DFT results

Crystal  Space group  Case  Method  Remark  Result  experiment
(001) La₂GaN₃ surface  C2/c, monoclinic  5.9 Å thick film  GGA-PBEsol  -  electron affinity 2.5 eV  -
BaRhAl₆  P4/mmm, tetragonal  substitutional Tl on the Al site (next to 5 Al), substitution level 1/24  r2SCAN meta-GGA  -  density of states within about 0.4 eV of the Fermi level 0.358 states/eV per atom  -
Nb₂IrRh  P4/mmm, tetragonal  -  r2SCAN meta-GGA  -  lattice constant a 4.040 Å; lattice constant c 3.857 Å  -
VHfNbC₃  P3m1, trigonal  neutral vanadium vacancy, periodic cell with 24 atoms  GGA-PBEsol  doubtful: the average over energy may be far from the value at the Fermi level itself, and can even change the other way  density of states within about 0.4 eV of the Fermi level 0.339 states/eV per atom  -
LaPd  P2₁/m, monoclinic  -  GGA-PBEsol  -  volume 25 Å³ per atom  -
NiCu₂Al  P4/mmm, tetragonal  substitutional Zn on the Al site, 12.5% Zn-doped  AM05  -  density of states within about 0.4 eV of the Fermi level 0.409 states/eV per atom  -
WMoPt2  P4/mmm  -  r2SCAN meta-GGA  -  density of states within about 0.4 eV of the Fermi level 0.737 states/eV per atom  -
Cu₂MoCl₆  -  atomically thin sheet  HISS  -  computed gap between filled and empty levels 1.527 eV; largest spin moment on one atom 1.618 μB  -
Sc2C  P-3m1  Ge substituting for C, 11.1% Ge  HSE06 hybrid DFT  -  density of states within about 0.4 eV of the Fermi level 0.581 states/eV per atom  -
B1 cadmium telluride  -  -  LAK  -  computed band gap 0.0 eV  CdTe (zincblende, F-43m): band gap = 1.56 eV (300 K)
CuAg₂TaSSe₃  Cm, monoclinic  -  BEEF-vdW  -  volume 28 Å³ per atom  -
Ti4TaAl5  P4/mmm  -  r2SCAN-L  -  density of states within about 0.4 eV of the Fermi level 0.783 states/eV per atom  -